DFT results

When K3LiV2Cl9 in C2/m is calculated with r2SCAN+U, the magnetization M is 0.00 μB per atom.

We ran r2SCAN on Pd2Pt in P-3m1 and found that its magnetization M is 0.40 μB per atom.

We ran r2SCAN on Hf10VSb5 in I422 and found that its magnetization M is 0.00 μB per atom.

When K2CdUTe4 in P2/m is calculated with r2SCAN+rVV10, the magnetization M is 0.25 μB per atom.

We ran r2SCAN+U+rVV10 on ordered NiI1.5Cl0.5 in C2/m and found that its magnetization M is 0.00 μB per atom.

We ran r2SCAN on Zr6NiRu5 in Immm and found that its magnetization M is 0.00 μB per atom.

When Ra2Rh3O8 in P-1 is calculated with r2SCAN, the magnetization M is 0.00 μB per atom.

When Rh3PuO6 in Cmmm is calculated with r2SCAN, the magnetization M is 0.00 μB per atom.

When Gd2Al in Pnma is calculated with r2SCAN, the magnetization M is 5.09 μB per atom.

When CoOs(NH3)6(SCN)6 in P-1 is calculated with r2SCAN+rVV10, the magnetization M is 0.00 μB per atom.

When La4AuZn in Pnma is calculated with r2SCAN, the magnetization M is 0.08 μB per atom.

When K3AgNp2O9 in P-3m1 is calculated with r2SCAN, the magnetization M is 0.00 μB per atom.